Computed values

| formula | case | functional | remark | result |
|---|---|---|---|---|
| amorphous In-Ga-Zn oxide (In:Ga:Zn = 3:2:1) | Zn atom (bonded to 4 O; 2.55 Å from the defect) at interstitial H (charge +1; as a hydroxyl; nearest metals In at 2.5 Å, Zn at 2.5 Å, Zn at 2.8 Å, In at 2.9 Å and In at 3.0 Å) | HSE06 on r2SCAN geometries | such values missed their lab check; a learned potential made the glass | electric quadrupole interaction constant C_Q(⁶⁷Zn) 17.8 MHz |
| amorphous ternary oxide containing indium and zinc in a mole ratio of 1 to 3 | Zn atom (bonded to 4 O at 1.98 to 2.05 Å) (the higher in coupling of 2 such), pristine structure from quench run 7 | r2SCAN with semicore states | such values missed their lab check; a learned potential made the glass | electric quadrupole interaction constant C_Q(⁶⁷Zn) 32.1 MHz |
| a-InGaZnO (In:Ga:Zn = 5:1:6) | Zn atom (bonded to 3 O; to 4 O without the defect; 3.12 Å from the defect) at interstitial H (charge -1; as a hydroxyl; nearest metals Zn at 2.5 Å, Zn at 2.6 Å, Ga at 2.7 Å, In at 2.7 Å and In at 2.8 Å) | r²SCAN | such values missed their lab check; a learned potential made the glass; it may ionize in a larger cell; metals trap two of the electrons, and in HSE06 such forms are almost never as stable as charge +1; includes a lasting rearrangement of the glass | electric quadrupole interaction constant C_Q(⁶⁷Zn) 28.7 MHz; EFG asymmetry parameter η 0.35 |
| amorphous In-Ga-Zn oxide (In:Ga:Zn = 2:3:1) | Zn atom (bonded to 4 O; 3.02 Å from the defect) at an O vacancy holding two H (charge 0; as two H on metals; the missing O was bonded to 2 In and 1 Ga; nearest metals Ga at 1.8 Å, In at 2.1 Å, In at 2.5 Å, Ga at 3.0 Å and Zn at 3.0 Å) | HSE06 on r2SCAN geometries | such values missed their lab check; a learned potential made the glass; the sign means little, as η is near 1 | electric quadrupole interaction constant C_Q(⁶⁷Zn) -18.2 MHz |
| a-InGaZnO (In:Ga:Zn = 3:1:1) | Zn atom (bonded to 4 O; 3.97 Å from the defect) at an O vacancy holding one H (charge +1; as H on metal; the missing O was bonded to 2 In and 2 Zn; nearest metals Zn at 1.9 Å, Zn at 1.9 Å, In at 2.1 Å, In at 2.5 Å and Zn at 3.7 Å) | r²SCAN | such values missed their lab check; a learned potential made the glass | electric quadrupole interaction constant C_Q(⁶⁷Zn) 18.8 MHz; EFG asymmetry parameter η 0.69 |
| amorphous ternary oxide containing indium and zinc in a mole ratio of 5 to 1 | Zn atom (bonded to 4 O; 3.67 Å from the defect) at an O vacancy holding one H (charge -1; as H on metal; the missing O was bonded to 4 In; nearest metals In at 1.7 Å, In at 2.4 Å, In at 2.4 Å, In at 2.8 Å and Zn at 3.4 Å) | HSE06 on r2SCAN geometries | such values missed their lab check; a learned potential made the glass; metals trap two of the electrons, and in HSE06 such forms are almost never as stable as charge +1 | electric quadrupole interaction constant C_Q(⁶⁷Zn) -25.3 MHz |
| amorphous Ga-Zn oxide (Ga:Zn = 1:2) | Zn atom (bonded to 4 O; 2.72 Å from the defect) at interstitial H (charge -1; as a hydroxyl; nearest metals Zn at 2.5 Å, Ga at 2.5 Å, Zn at 2.6 Å, Zn at 2.7 Å and Zn at 3.0 Å) | LAK on r2SCAN geometries | such values missed their lab check; a learned potential made the glass; metals trap two of the electrons, and in HSE06 such forms are almost never as stable as charge +1; includes a lasting rearrangement of the glass | electric quadrupole interaction constant C_Q(⁶⁷Zn) 31.0 MHz |
| a-InGaZnO (In:Ga:Zn = 5:1:3) | Zn atom (bonded to 4 O; 2.51 Å from the defect) at interstitial H (charge -1; as a hydroxyl; nearest metals Zn at 2.4 Å, Zn at 2.5 Å, In at 2.7 Å, In at 3.0 Å and Zn at 3.1 Å) | HSE06 on r2SCAN geometries | such values missed their lab check; a learned potential made the glass; it may ionize in a larger cell; metals trap two of the electrons, and in HSE06 such forms are almost never as stable as charge +1 | electric quadrupole interaction constant C_Q(⁶⁷Zn) 27.2 MHz |
| InGaZnO4 (amorphous) | Zn atom (bonded to 4 O; 2.30 Å from the defect) at an O vacancy with one H 4.1 Å away (charge -1; as H on metal; the missing O was bonded to 2 Ga and 1 Zn; the metals nearest to the vacant site are In at 2.0 Å, In at 2.1 Å, In at 2.4 Å, Ga at 2.8 Å and Ga at 3.5 Å) | LAK on r2SCAN geometries | such values missed their lab check; a learned potential made the glass; it may ionize in a larger cell; metals trap two of the electrons, and in HSE06 such forms are almost never as stable as charge +1 | electric quadrupole interaction constant C_Q(⁶⁷Zn) 17.5 MHz |
| a-InGaZnO (In:Ga:Zn = 2:1:3) | Zn atom (bonded to 4 O; 3.55 Å from the defect) at an O vacancy holding one H (charge -1; as H on metal; the missing O was bonded to 2 In and 2 Zn; nearest metals Zn at 1.5 Å, In at 1.7 Å, Zn at 2.1 Å, In at 2.5 Å and In at 3.5 Å) | HSE06 on r2SCAN geometries | such values missed their lab check; a learned potential made the glass; it may ionize in a larger cell; metals trap two of the electrons, and in HSE06 such forms are almost never as stable as charge +1 | electric quadrupole interaction constant C_Q(⁶⁷Zn) 27.2 MHz |
| amorphous ternary oxide containing gallium and zinc in a mole ratio of 1 to 5 | Zn atom (bonded to 4 O; 3.61 Å from the defect) at an O vacancy (charge 0; the missing O was bonded to 4 Zn; nearest metals Zn at 1.5 Å, Zn at 1.8 Å, Zn at 1.9 Å, Zn at 2.5 Å and Zn at 3.3 Å) | HSE06 on r2SCAN geometries | such values missed their lab check; a learned potential made the glass | electric quadrupole interaction constant C_Q(⁶⁷Zn) -11.0 MHz |
| amorphous ternary oxide containing indium and zinc in a mole ratio of 1 to 2 | Zn atom (bonded to 4 O; 3.13 Å from the defect) at an O vacancy holding two H (charge 0; as two H on metals; the missing O was bonded to 1 In and 3 Zn; nearest metals Zn at 1.9 Å, Zn at 2.0 Å, In at 2.1 Å, Zn at 2.7 Å and Zn at 2.9 Å) | r²SCAN | such values missed their lab check; a learned potential made the glass | electric quadrupole interaction constant C_Q(⁶⁷Zn) 13.9 MHz; EFG asymmetry parameter η 0.58 |
| a-InGaZnO (In:Ga:Zn = 3:1:2) | Zn atom (bonded to 4 O; 3.57 Å from the defect) at an O vacancy holding one H (charge -1; as H on metal; the missing O was bonded to 1 In and 2 Zn; nearest metals Zn at 1.8 Å, In at 1.9 Å, Zn at 1.9 Å, In at 3.1 Å and Ga at 3.5 Å) | HSE06 on r2SCAN geometries | such values missed their lab check; a learned potential made the glass; it may ionize in a larger cell; metals trap two of the electrons, and in HSE06 such forms are almost never as stable as charge +1 | electric quadrupole interaction constant C_Q(⁶⁷Zn) -29.7 MHz |
| a-InGaZnO (In:Ga:Zn = 1:1:2) | Zn atom (bonded to 4 O; 3.82 Å from the defect) at an O vacancy (charge +2; the missing O was bonded to 1 In and 2 Ga; nearest metals Ga at 1.8 Å, In at 2.4 Å, Ga at 2.7 Å, Ga at 3.2 Å and In at 3.6 Å) | r²SCAN | such values missed their lab check; a learned potential made the glass | electric quadrupole interaction constant C_Q(⁶⁷Zn) 18.8 MHz; EFG asymmetry parameter η 0.34 |
| amorphous ternary oxide containing gallium and zinc in a mole ratio of 2 to 1 | Zn atom (bonded to 4 O at 1.89 to 2.05 Å), pristine structure from quench run 5 | LAK on r2SCAN geometries | such values missed their lab check; a learned potential made the glass | electric quadrupole interaction constant C_Q(⁶⁷Zn) 23.3 MHz |
| amorphous ternary oxide containing gallium and zinc in a mole ratio of 1 to 1 | Zn atom (bonded to 4 O; 3.67 Å from the defect) at an O vacancy (charge +2; the missing O was bonded to 1 Ga and 3 Zn; nearest metals Ga at 2.1 Å, Zn at 2.2 Å, Zn at 2.3 Å, Zn at 2.4 Å and Zn at 3.7 Å) | r²SCAN | such values missed their lab check; a learned potential made the glass | electric quadrupole interaction constant C_Q(⁶⁷Zn) 32.4 MHz; EFG asymmetry parameter η 0.61 |
| amorphous ternary oxide containing indium and zinc in a mole ratio of 1 to 5 | Zn atom (bonded to 3 O; 3.85 Å from the defect) at an O vacancy (charge 0; the missing O was bonded to 1 In and 3 Zn; nearest metals Zn at 1.7 Å, In at 1.8 Å, Zn at 2.1 Å, Zn at 2.2 Å and Zn at 3.2 Å) | r²SCAN | such values missed their lab check; a learned potential made the glass; includes a lasting rearrangement of the glass | electric quadrupole interaction constant C_Q(⁶⁷Zn) 53.7 MHz; EFG asymmetry parameter η 0.03 |
| amorphous ternary oxide containing indium and zinc in a mole ratio of 2 to 1 | Zn atom (bonded to 5 O; to 4 O without the defect; 2.88 Å from the defect) at interstitial H (charge -1; as a hydroxyl; nearest metals Zn at 2.4 Å, Zn at 2.7 Å, Zn at 2.7 Å, In at 2.8 Å and In at 2.9 Å) | HSE06 on r2SCAN geometries | such values missed their lab check; a learned potential made the glass; it may ionize in a larger cell; metals trap two of the electrons, and in HSE06 such forms are almost never as stable as charge +1; includes a lasting rearrangement of the glass | electric quadrupole interaction constant C_Q(⁶⁷Zn) 17.6 MHz |
| a-InGaZnO (In:Ga:Zn = 1:3:6) | Zn atom (bonded to 4 O; 3.39 Å from the defect) (the higher in coupling of 2 such) at an O vacancy holding one H (charge -1; as H on metal; the missing O was bonded to 1 Ga and 2 Zn; nearest metals Ga at 1.8 Å, Zn at 1.9 Å, Zn at 2.5 Å, Ga at 2.9 Å and Zn at 3.4 Å) | LAK on r2SCAN geometries | such values missed their lab check; a learned potential made the glass; it may ionize in a larger cell; metals trap two of the electrons, and in HSE06 such forms are almost never as stable as charge +1 | electric quadrupole interaction constant C_Q(⁶⁷Zn) 20.4 MHz |
| amorphous In-Ga-Zn oxide (In:Ga:Zn = 4:1:1) | Zn atom (bonded to 4 O at 1.91 to 2.08 Å), defect-free, quenched sample 5 | LAK on r2SCAN geometries | such values missed their lab check; a learned potential made the glass | electric quadrupole interaction constant C_Q(⁶⁷Zn) 23.7 MHz |
| amorphous In-Ga-Zn oxide (In:Ga:Zn = 1:4:1) | Zn atom (neighbours O at 1.95, 1.97, 2.06 and 2.08 Å; nearest metal Ga at 3.05 Å; 3.1 Å from the defect) at an O vacancy (charge +2; the missing O was bonded to 1 In, 1 Ga and 1 Zn; nearest metals Ga at 2.0 Å, Zn at 2.3 Å, In at 2.8 Å, Ga at 3.1 Å and Zn at 3.1 Å) | LAK on r2SCAN geometries | such values missed their lab check; a learned potential made the glass; includes a lasting rearrangement of the glass | electric quadrupole interaction constant C_Q(⁶⁷Zn) 23.1 MHz; EFG asymmetry parameter η 0.72 |